First-principles data

Boltzmann transport at a constant relaxation time (r2SCAN's bands fitted to HSE06's, with spin-orbit coupling) predicts that Li$_{3}$ScTi$_{4}$Co$_{2}$Ni$_{3}$Ge$_{5}$ (space group No. 1) has a doping-optimized n-type power factor at 600 K for a 10 fs scattering time of 24.9 μW/(cm K²), an n-type PF_max (best axis, 600 K, τ = 10 fs) of 37.9 μW/(cm K²), a maximum p-type power factor at 600 K (τ = 10 fs) of 53.8 μW/(cm K²), a peak thermoelectric power factor (PF) for holes along the most favourable axis at 600 K with a constant relaxation time of 10 fs of 64.4 μW/(cm K²), a m*$_{cond}$ (n-type, n = 10²¹ cm⁻³, T = 600 K) of 1.93 m0 and a thermopower at 600 K for electron doping of 10²¹ cm⁻³ within the constant scattering time approximation of -130 μV K⁻¹.
Boltzmann equation in r2SCAN+U gives Cs2Mo2O7 (space group Cc) (temperature: 300) a mean relative phonon linewidth at 300 K (BTE, r2SCAN+U) of 32.2 %.
r2SCAN predicts that RhGeTe (space group No. 61) has a D$_{calc}$ of 8.45 g cm⁻³, a signed distance to the hull of all other phases (positive above) of -51 meV atom⁻¹ and a crystal binding energy relative to isolated atoms of 4.38 eV per atom.
r2SCAN predicts that tetragonal BiOI (space group No. 129) has a D$_{calc}$ of 7.58 g cm⁻³, a signed distance to the hull of all other phases (positive above) of -26 meV atom⁻¹ and a crystal binding energy relative to isolated atoms of 3.17 eV per atom. As measured, it has a density of 7.922 g/cm³.
r2SCAN+rVV10 predicts that AuGaO$_{2}$ (space group No. 194) has a D$_{calc}$ of 10.42 g cm⁻³, a signed distance to the hull of all other phases (positive above) of 3 meV atom⁻¹ and a crystal binding energy relative to isolated atoms of 4.51 eV per atom.
anisotropic Eliashberg theory in PBEsol gives ZrNbN (space group P4/nmm) a T$_{c}$ obtained by solving the anisotropic Eliashberg equations of 6.0 K.
r2SCAN predicts that HgGaAlSiAs$_{4}$(001) surface (space group No. 113) has a surface energy per unit area of 0.79 J/m^2.
r2SCAN predicts that Mo$_{4}$C$_{15}$O$_{4}$N$_{3}$Cl$_{8}$ (space group No. 38) (wavelength: 633, thickness: 10) has a variation of reflectance R with polarisation at 633 nm of 89 points.
strained cells' levels (r2SCAN, without spin-orbit coupling) predicts that KSb$_{2}$Se$_{4}$ (space group No. 2) has an electron DP constant of 1.0 eV.
r2SCAN predicts that LiNi$_{12}$O$_{13}$ (space group No. 12) has a maximum local magnetic moment of 1.60 μB, a volume magnetization μ$_{0M}$ of 0.00 T, a Fermi-level spin polarization magnitude of 0.00 % and an energy advantage of parallel spin alignment over the best alternative arrangement of -125 meV per magnetic atom.
r2SCAN, Reuss's bound at 300 K gives Nd$_{4}$Zn$_{12}$PbSnGe$_{4}$ (space group No. 6) a bulk modulus in the Reuss approximation at T = 300 K from the r2SCAN meta-GGA of 72.6 GPa.
r2SCAN gives Hf$_{2}$ZrB$_{2}$C$_{2}$ (space group No. 166) a net magnetization of 0.00 Bohr magnetons per atom.
r2SCAN predicts that Be$_{5}$PtTe$_{6}$ (space group No. 115) has an E$_{f}$ of -0.43 eV per atom.
r2SCAN+rVV10 gives defect chalcopyrite ZnGa$_{2}$Te$_{4}$ (space group No. 82) a calculated energy band gap of 1.38 eV. When ZnGa2Te4 (I-4) is measured, the band gap is 1.35 eV (defect chalcopyrite, 298 K).
r2SCAN predicts that Sc$_{2}$ReTc$_{3}$(0001) surface (space group No. 194) has a workfunction of 3.00 eV.
r2SCAN+rVV10 gives YBiTe$_{3}$ (space group No. 166) a D$_{calc}$ of 6.47 g cm⁻³, a signed distance to the hull of all other phases (positive above) of 37 meV atom⁻¹ and a crystal binding energy relative to isolated atoms of 3.82 eV per atom. Measurements on YBiTe3 (Bi2Te2S type, R-3m) find a density of 6.7 g/cm³ (X-ray density).